Computed values

| Formula | Symmetry | System | Method | Remark | Result |
|---|---|---|---|---|---|
| FeNiSi (iron nickel silicide) | P6₃/mmc, hexagonal | - | mBEEF | - | DOS within ~0.2 eV of E_F 0.759 states/eV per atom; spin polarisation of the electronic states near the Fermi level -61.28 %; largest local magnetic moment (spin contribution) 2.463 μB |
| Ga₅Al₃P₈ (gallium aluminum phosphide) | Amm2, orthorhombic | uniaxially strained by -3% along [001], zero transverse strain | DFT-HSE06 | - | theoretical band gap E_g 2.01 eV |
| CsBiSSe | R3m | +0.8% biaxial strain in the (0001) plane | DFT-HSE06 | - | theoretical minimum vertical band gap 2.190 eV; hole conductivity effective mass (directional harmonic mean) 0.840 m₀; strain energy E_s 0.864 meV/atom; mean in-plane stress σ_∥ (positive = tensile) 0.530 GPa |
| AlLu₂TaO₇ (aluminum lutetium tantalum oxide) | Cmcm, orthorhombic | - | DFT-PBEsol | - | theoretical minimum vertical band gap 1.699 eV |
| intermetallic NbCoCu₄ | F-43m, cubic | - | DFT-PBEsol | - | heat of formation 0.08 eV atom⁻¹ |
| Pb₂HfTiO₆ (lead hafnium titanium oxide) | Fm-3m, cubic | - | rSCAN | - | effective mass of electrons 0.85 m₀ |
| MgV2O2F8 | C2/m | - | DFT (LDA) | - | theoretical minimum vertical band gap 3.406 eV |
| intermetallic RuCo₄Ni₃ | Pmm2, orthorhombic | - | SevenNet-0 (machine-learned potential) | - | heat of formation 0.08 eV atom⁻¹ |
| ZrPt6Ag | P4/mmm | -1.2% biaxial strain in the (001) plane | MS-PBEl | - | V/N 15.5 Å³/atom |
| Br5 Cs2 Hf1 I1 | I4mm, tetragonal | (110) in-plane biaxial strain of -1% | DFT-r2SCAN | doubtful | effective mass of electrons 1.51 m₀ |
| Ni₂CrAl₃O₈ (nickel chromium aluminum oxide) | R-3m, rhombohedral | - | PET-OMat-S (machine-learned potential) | - | V/N 10.0 Å³/atom |
| intermetallic Sc₄Ag₂InAl | R-3m, rhombohedral | - | DFT-r2SCAN | - | unit cell dimension a 4.886 Å; length of lattice vector c 23.99 Å; mass density 5.396 g cm⁻³; average nearest-neighbor distance 2.930 Å |